{"compound": "polar orthorhombic (Pca21) ZrO2 with Ca on 3.12% of the cation sites and compensating vacancies on 1.56% of the O sites", "system": "(001) film at +2% biaxial strain, one quasi-random Zr31CaO63 cell, single domain, axis 1 the long one and 3 along the polarization as counted from fluorite", "method": "LDA", "remark": "not checked against measurements", "stiffness matrix element C44 [GPa]": 78, "stiffness matrix element C55 [GPa]": 72, "stiffness matrix element C66 [GPa]": 100}
{"compound": "surface formed by adsorbing HF on bare rutile TiO2(110) at an areal density of 5.2 nm⁻²", "system": "removal of one surface atom as H2O(g), lateral cell area of 1.15 nm²", "method": "RPBE//r2SCAN+rVV10", "remark": "not checked against measurements; a rebuilt layer, which a real surface needn't reach; an upper bound; sensitive to the slab's thickness", "E_rem, lowest value among the sites found, any ligands sourced from the surface [eV]": 0.39}
{"compound": "HCOOH on W(110)", "method": "detailed balance with unit sticking on RPBE//rev-vdW-DF2", "remark": "the same calculation in rev-vdW-DF2 missed its lab check on binding energies", "log10 of the desorption rate constant in s⁻¹ at 200 °C": 10.1, "log10 of the desorption rate constant in s⁻¹ at 300 °C": 11.4, "log10 of the desorption rate constant in s⁻¹ at 400 °C": 12.3}
{"compound": "monoclinic ZrO2(-111) hydroxylated to 4.5 bridged OH groups/nm²", "system": "N atom (in C9H17N2O3Zr; bonded to 2 C and Zr, and to Zr of the surface; one of 2 alike) of the adsorbed product of the step O-Zr(C5H5)(NMe2)2* + O3 → O-Zr(NMe2)2(C5H5O3)* (earlier: ZrCp(NMe2)3 binds at O-H and loses NMe2 as HNMe2), adsorbed at a surface density of 0.75 × 10¹⁴ per cm²", "method": "r2SCAN ΔSCF on r2SCAN+rVV10 geometries", "remark": "its lab check passed, but had no case like this; the product may have lower forms", "N 1s core ionization energy (relative to the vacuum level of the surface with no adsorbate, calibrated using one experimental peak) [eV]": 402.58}
{"compound": "reaction Ru(CH3)Cp(CO)2(g) + 6 HCOOH(g) → Ru(s) + 14 CO(g) + 10 H2(g)", "method": "RPBE//rev-vdW-DF2", "remark": "this method missed its lab check, putting depositions too far uphill", "electronic reaction energy ΔE_r [eV]": 14.00, "reaction free energy at 200 °C with each gas at 1 bar [eV]": 0.13, "reaction free energy at 300 °C with each gas at 1 bar [eV]": -2.21, "reaction free energy at 400 °C with each gas at 1 bar [eV]": -4.55}
{"compound": "perovskite-phase BaTiO3 with 2 yttrium substituted for barium and 1 barium vacancy for every 8 formula units", "system": "lowest-energy configuration found, zero stress, space group P4mm, pseudocubic axes with a ≤ b ≤ c", "method": "LDA", "remark": "not checked against measurements; functionals give different forms of the perovskite cell; the cell is polar, so this may be a frozen ferroelectric's response; includes local shifts around the defects", "polarization P from ionic displacements and formal charges [μC/cm2]": 46.8}
{"compound": "Si(NH2)3-CH2SiH3 cluster model of SiCN at the first transition state of silicon–carbon bond scission by OH⁻ in water", "system": "3 further explicit waters, etchant at 1 mol/L, associative path; at this point: Si-O forms", "method": "ωB97M-V/SMD//B3LYP-D4", "Si-C WBO (bond to leaving group)": 0.73, "net atomic charge of the silicon centre from intrinsic atomic orbitals [e]": 1.64, "IAO atomic charge on the departing C atom [e]": -1.09, "Wiberg index for the partially formed Si-O bond": 0.20}
{"compound": "Si(100)-(2×1), with one H on each dimer atom", "system": "etch step (*Si)2(*SiH)SiCl + Cl2(g) → (*Si)2SiCl2 + *SiHCl (Cl2 breaking the Si-Si dimer bond), 1.18 nm² cell", "method": "HSE06-D3(BJ)//r2SCAN+rVV10 with a CCSD(T) cluster correction", "remark": "r2SCAN+rVV10 missed its lab check on barriers; a lower path may exist", "barrier height measured from the adsorbed state [eV]": 0.80, "TS energy relative to separated reactants [eV]": 0.51, "barrier height for the reverse reaction [eV]": 3.96, "overall activation barrier (maximum energy increase from any state to a subsequent one) [eV]": 0.80}
{"compound": "the reaction CH2CO* → CH2C* + O* on Ir(211)", "method": "non-spin-polarized r2SCAN+rVV10//rev-vdW-DF2 in VASP", "remark": "the same calculation in rev-vdW-DF2 missed its lab check; these minima needn't be the lowest", "forward activation energy from the local minimum immediately preceding the transition state [eV]": 0.381, "reverse reaction barrier, E_b,rev, from the minimum reached by downhill relaxation from the TS to the product side [eV]": 0.617}
{"compound": "amorphous InGaZnO4", "system": "Ga atom (bonded to 4 O; 3.92 Å from the defect) at an O vacancy holding one H (charge -1; as H on metal; the missing O was bonded to 2 In and 2 Zn; nearest metals In at 2.0 Å, Zn at 2.0 Å, In at 2.5 Å, Zn at 2.8 Å and Ga at 3.6 Å)", "method": "r²SCAN", "remark": "not checked against measurements; a learned potential made the glass; it may ionize in a larger cell; metals trap two of the electrons, and in HSE06 such forms are almost never as stable as charge +1; without the cell's charged background, about 0.2 eV higher per unit of positive charge; with the core hole its sign may differ", "Ga 1s binding energy shift without final-state effects, relative to the Ga average in the defect-free film [eV]": -0.18, "initial-state ΔBE(Ga 1s) vs. the same atom without the defect [eV]": -0.02}
{"compound": "hexafluorobutadiene adsorbed on AlN(0001), with NH2 on three in four of the top Al atoms and NH3 on the rest", "system": "coverage 1.00 per nm², reacted: split into C4HF5 (with H from the surface, on N) and F (unbound), 1 C-F bond opened", "method": "rev-vdW-DF2//r2SCAN+rVV10", "remark": "not checked against measurements; the slab has an unscreened polarization field; other products may be lower", "reactive chemisorption energy, gas-phase reference (negative = exothermic) [eV]": -2.30}
{"compound": "methylated amorphous SiO2 with 2.8 × 10¹⁴ Si-CH3/cm² and 1.4 × 10¹⁴ OH/cm² (SiOCH model)", "system": "reaction O-H* + SiH2(NEt2)2 → O-SiH2(NEt2)* + HNEt2 (SiH2(NEt2)2 = bis(diethylamino)silane) at a full inhibitor layer of (dimethylamino)trimethylsilane (bound by SiMe3(NMe2) + H* → SiC3H9* + C2H7N; 0.7 per nm²), surface cell area 1.45 nm², p = 10 Pa", "method": "transition-state theory on rev-vdW-DF2//r2SCAN+rVV10", "remark": "not checked against measurements; a higher saddle may lie on the way; an unconfirmed saddle; one patch of a glass that a learned potential made; the by-product is still bonded; the slab may have a lower form; with estimated vibrations", "log k_b (base 10, backward reaction, s⁻¹) at 250 °C": 4.8}
{"compound": "substitutional As on the Si sublattice at the (211) twin boundary in C11b MoSi2", "system": "X_Si substitutional at the GB, distance to GB plane 2.5 Å, one X atom per 0.85 nm²", "method": "r²SCAN", "remark": "not checked against measurements", "E_seg vs. substitutional solute in bulk MoSi2 (E_seg < 0: segregation favored) [eV]": -0.17}
{"compound": "CoH(PF2)(PF3)2(a) → Co(PF2)(PF3)2(a) + H(a) on CoAl(110)-Al/Co", "method": "RPBE//rev-vdW-DF2", "remark": "this method puts whole depositions too far uphill; the program warned about an electronic state", "ΔE_rxn (species adsorbed separately) [eV]": -0.20}
{"compound": "an extra Mg atom in amorphous LaAlO3", "system": "charge 0, mean over cells' lowest sites", "method": "r²SCAN", "remark": "a learned potential made the glass; charge or spin leaves the guest in some cells", "Q_B(Mg) [e]": 1.40, "total spin moment of the cell [μ_B]": 0}
{"compound": "(0001)-oriented β-Si3N4 covered by OH and NH species at respective areal densities of 6.0 and 6.0 per nm²", "system": "etch step (*N)2(*NH)SiF + H2O(g) → (*N)(*NH)SiF(OH) + *NH (H2O breaking the Si-N back bond (to *N)), periodic slab with a lateral area of 1.50 nm²", "method": "HSE06-D3(BJ)//r2SCAN+rVV10", "remark": "not checked against measurements; the surface is metastable, as it has a lower form", "pre-reaction adsorption energy (negative = favorable) [eV]": -0.53, "relative energy of the product (separated reactants = 0) [eV]": 0.50, "ΔE_rxn (separated reactants → product, best site found) [eV]": 0.14}